## 4H-silicon carbide (P6₃mc), nitrogen-for-carbon substitution (NC) (site 1 of 2), 1 out of 16
DFT-PBE results
a: 3.092 Å
unit cell dimension c: 10.09 Å
average nearest-neighbor distance at the 4-coordinate dopant site: 1.930 Å
ΔV/V (per-atom volumes): -0.511 %

## RuCu2Al6 (P-3m1), Pd substituting for Ru, 1 in 4
LAK results
remark: doubtful: it includes the strain energy of another functional's geometry
energy of substitution: -0.8 eV

## (110) B2 iron rhodium surface, 10.6 Å thick film
DFT-PBEsol results
remark: doubtful: it includes the strain energy of another functional's geometry
surface energy γ: 2.2 J m-2

## face-centered cubic hafnium, neutral lattice vacancy (VHf), periodic cell with 27 atoms
DFT-PBE results
average outward movement of the atoms coordinating the defect site: 0.054 Å
max. displacement of host atoms: 0.054 Å

## silica (C2), gallium-for-silicon substitution (GaSi) (site 2 of 3), 1 out of 8
hybrid DFT (HSE06) results
computed widest band gap in the vicinity of the Fermi level: 6.225 eV
computed E_gap (HOMO-LUMO): 0.457 eV
cell spin magnetic moment: 1 μ_B
maximum local spin moment: 0.331 μ_B
experimental value: undoped SiO2 (phase not stated): band gap = 9.0 eV (indirect)

## SnGeSi₄O₁₂ (C2)
PBE+D3 results
conduction-band effective mass: 0.66 mₑ

## WMo3Se6Te2 (P3m1), neutral W-on-Mo antisite (site 1 of 3), 36-atom cell
PBE+D3(BJ) results
average outward movement of the atoms coordinating the defect site: 0.005 Å
max. displacement of host atoms: 0.006 Å

## SnGe₄Si (P3m1), neutral tin-on-germanium antisite defect (SnGe) (next to 3 Ge and 1 Sn), 24-atom supercell, elemental reference states
PET-OMAD-S (machine-learned potential) results
energy of formation: 0.1 eV

## Al4Se3S (Cm), neutral Al-on-S antisite, 32-atom cell, from the pure elements
PET-OMat-S+D3(BJ) (machine-learned potential) results
energy of formation: 4.4 eV

## (001) lithium aluminum oxide surface (P4₁2₁2), 6.3 Å thick film
PW91 results
VBM depth below vacuum: 6.4 eV

## tr3-calcium disilicide, neutral carbon at an interstitial site (Cᵢ), -1.2% biaxial strain in the (0001) plane, 48-atom supercell
DFT-PBEsol results
max. displacement of host atoms: 0.105 Å

## Si2CGe (P3m1)
DFT-PBE results
DOS within ~0.2 eV of EF: 0.249 states/eV per atom

## BiSbSeTe₂ (Pm), 2D sheet, 1 layer thick
PBE+D3(BJ) results
remark: doubtful
VBM depth below vacuum: 5.0 eV

## Cu2Sb (P4/nmm), Pb substituting for Sb, 12.5% Pb
DFT-PBEsol results
DOS within ~0.4 eV of EF: 0.295 states/eV per atom

## (010) RuGeO₄ surface (Cmmm), 12.7 Å thick film
DFT (r2SCAN) results
vacuum work function: 6.5 eV

## (010) M'-yttrium tantalate surface, 10.8 Å thick film
DFT-PBEsol results
mean nearest-neighbor separation: 1.958 Å
vertical distance between the film's topmost and bottommost nuclei: 9.979 Å
shortest interatomic distance: 1.844 Å

## rock salt lead selenide (Fm3̄m)
AM05+SOC results
remark: doubtful: the gap is so narrow that the bands may be crossed or inverted
computed band gap: 0.0 eV
experimental value: band gap = 0.27 eV (approximate)

## (010) Ge₂N₂O surface (Cmc2₁), 8.8 Å thick film
DFT-PBE results
surface energy γ: 1.4 J m-2

## Sn₂S₂SeTe (P3m1), neutral tin vacancy (VSn) (next to 3 S and 3 Te), periodic cell with 24 atoms
PBE+D3(BJ) results
DOS within ~0.4 eV of EF: 0.249 states/eV per atom

## cubic gallium phosphide, selenium-for-phosphorus substitution (SeP), 12.5% Se substitution
DFT-PBE results
a: 5.560 Å
average nearest-neighbor distance at the 4-coordinate dopant site: 2.561 Å
ΔV/V (per-atom volumes): 3.106 %

## Sc₂InGaN₄ (scandium indium gallium nitride) (P4/mmm), (110) face, 9.0 Å thick film
DFT (LDA) results
computed Eg^dir: 0.330 eV

## Hf₆ZrTiN₈ (hafnium zirconium titanium nitride) (Cm)
DFT-PBE results
density ρ: 11.84 g cm⁻³
mean nearest-neighbor separation: 2.250 Å
a: 6.281 Å
cell parameter along the b axis: 10.85 Å
unit cell dimension c: 6.280 Å
β (conventional cell): 120.0 °

## lithium thiogallate (I4̄2d)
optB88-vdW results
remark: doubtful: it includes the strain energy of another functional's geometry
E_f: -1.2 eV per atom

## In₄P₃N (P4̄3m)
DFT-PBE results
remark: doubtful
DOS within ~0.4 eV of EF: 0.059 states/eV per atom